Simulation summary

At the r2SCAN ΔSCF on r2SCAN+rVV10 geometries level, a Cl atom (bonded to Si, and to Hf of the surface; Cl-Si 2.14 Å, Cl-surface Hf 2.96 Å) of intact adsorbed SiMeCl3 on surface-hydroxylated m-HfO2(-111) (2.3 OH_t and 2.3 OH_br per nm²) (coverage 0.76 per nm²) (remark: its lab check passed, but had no case like this; at best metastable, as a reacted form is lower) shows a Cl 2p3/2 core-level binding energy (CLBE, from the surface's pre-adsorption vacuum level, aligned to one measured peak) of 204.93 eV.
At the PBEsol ΔSCF on r2SCAN+rVV10 geometries level, a Cl atom (bonded to Si; one of 2 alike) of intact adsorbed SiHCl3 on amorphous Al2O3 with 7.2 F atoms/nm² (coverage 0.90 per nm²) (remark: its lab check passed, but had no case like this; one small patch, and a learned potential made the glass; the surface is metastable, as it has a lower form; at best metastable, as a reacted form is lower) shows a Cl 2p3/2 core-level binding energy (CLBE, from the surface's pre-adsorption vacuum level, aligned to one measured peak) of 206.48 eV.